DFT results

[MS2] Ti2GeO6 (C222) (remark: doubtful: it includes the strain energy of another functional's geometry): excess enthalpy over a mechanical mixture of P6222 TiO₂ and P6222 GeO₂ = -20.57 meV/atom
[r2SCAN meta-GGA] TiGe2O6 (C222) (remark: doubtful: the cell and its end members may not have kept one structure): excess enthalpy over a mechanical mixture of P6222 TiO₂ and P6222 GeO₂ = -15.84 meV/atom